Formula, Space group, Functional, Remark, ω_max(Γ) [cm^-1]
tetragonal SnBi, I-4m2, PBE, without LO-TO splitting, 82